Compound & System & Functional & Remark & Si-Cl separation at the saddle point for the dissociating bond [Å] & Transition-state imaginary-mode wavenumber with immobile slab atoms, sign dropped [1/cm] & net charge on the adsorbate at the saddle point (Bader partitioning) [e] & ZPE(TS) − ZPE(reactant state) [eV] \\
\hline
reaction SiCl4* → SiCl3* + Cl* on Ni-terminated δ-Ni2Si(100) (axes b < a < c) precovered with 5.7 Cl per nm² & lateral cell area: 1.05 nm² & rev-vdW-DF2 & DFT didn't follow the whole path & 2.14 & 92 & -0.04 & -0.01 \\
bond scission in SiH2Cl2* yielding SiH2Cl* + Cl* on Si-terminated NbSi2(10-12) after adsorption of an additional 13.7 Si atoms nm⁻² & lateral cell area: 1.53 nm² & rev-vdW-DF2 & the layer has a lower arrangement that the search missed & 2.39 & 170 & -0.20 & -0.03 \\